PET-MAD-S 1.6 (machine-learned potential) gives Ba2SrIn2As2P2 [Cm] a B0 of 40 GPa.